At the HSE06 on r2SCAN geometries level, an In atom (bonded to 4 O; to 5 O without the defect; 2.72 Å from the defect) at an O vacancy holding two H (charge +2; as one H on metal and a hydroxyl; the missing O was bonded to 2 In and 2 Zn; nearest metals Zn at 1.9 Å, Zn at 2.0 Å, In at 2.3 Å, In at 2.7 Å and Ga at 3.5 Å) in amorphous InGaZnO4 of low density (5.24 g/cm³) (remark: such values missed their lab check, which had only other elements; a learned potential made the glass) shows a ¹¹⁵In quadrupolar coupling constant C_Q of -115 MHz.